First-principles data

| Compound | Symmetry | Case | Theory | Result | measured |
|---|---|---|---|---|---|
| HfSe | P-6m2 | - | r2SCAN | near-Fermi-level density of states (DOS, window half-width ≈ 0.2 eV) 0.075 states/eV per atom | - |
| PtNi₃Ge₂Si₂ | Pm | +3% uniaxial strain along [001], other dimensions held | PBEsol | near-Fermi-level density of states (DOS, window half-width ≈ 0.2 eV) 0.338 states/eV per atom; E_strain 7.676 meV per atom; σ_uniaxial (tensile > 0) 6.153 GPa | - |
| SnSi₂C₃ | P3m1 | - | rev-vdW-DF2 | near-Fermi-level density of states (DOS, window half-width ≈ 0.2 eV) 0.311 states/eV per atom | - |
| MnCrC₂ | Amm2 | - | PBE | near-Fermi-level density of states (DOS, window half-width ≈ 0.2 eV) 0.473 states/eV per atom; average v_F 3.609 10⁵ m/s | - |
| ScNbMo2Fe2 | Imm2 | +1% uniaxial strain along [010] | PBEsol | near-Fermi-level density of states (DOS, window half-width ≈ 0.2 eV) 1.034 states/eV per atom; E_strain 0.952 meV per atom; σ_uniaxial (tensile > 0) 2.437 GPa | - |
| ZrHfGeN | R3m | +3% uniaxial strain along [0001] | r2SCAN | near-Fermi-level density of states (DOS, window half-width ≈ 0.2 eV) 0.368 states/eV per atom; average v_F 6.767 10⁵ m/s | - |
| NiFe | Pmmn | +2% biaxial strain in the (001) plane | PBEsol | near-Fermi-level density of states (DOS, window half-width ≈ 0.2 eV) 0.926 states/eV per atom; average v_F 2.783 10⁵ m/s; degree of spin polarisation around E_F -60.49 %; highest spin magnetic moment among all atomic sites 2.537 μB; direction-averaged in-plane stress σ_ip (positive for tension) 7.024 GPa | unstrained Fe0.5Ni0.5 (alloy, Fm-3m): ordered moment = 2.54 μB (single crystal, for Fe, 300 K, disordered, neutron scattering) |
| RuFeAl₂ | P4/mmm | at 2 GPa | PBE | near-Fermi-level density of states (DOS, window half-width ≈ 0.2 eV) 0.918 states/eV per atom; average v_F 3.517 10⁵ m/s; degree of spin polarisation around E_F -48.41 % | - |
| CoCuSn₂ | P-6m2 | -1% uniaxial strain along [11-20] | PBE | near-Fermi-level density of states (DOS, window half-width ≈ 0.2 eV) 0.770 states/eV per atom; E_strain 0.453 meV per atom; σ_uniaxial (tensile > 0) -0.671 GPa | - |
| CrNbO₄ | Cmmm | - | LDA | near-Fermi-level density of states (DOS, window half-width ≈ 0.2 eV) 0.223 states/eV per atom; degree of spin polarisation around E_F 81.47 %; highest spin magnetic moment among all atomic sites 2.687 μB | - |
| AlInMnNi | P4/mmm | +3% biaxial strain in the (001) plane | WC | near-Fermi-level density of states (DOS, window half-width ≈ 0.2 eV) 0.581 states/eV per atom; degree of spin polarisation around E_F -3.64 %; highest spin magnetic moment among all atomic sites 2.927 μB | - |
| ZnTe | P6₃/mmc | - | PBE | near-Fermi-level density of states (DOS, window half-width ≈ 0.2 eV) 0.273 states/eV per atom; average v_F 5.599 10⁵ m/s | - |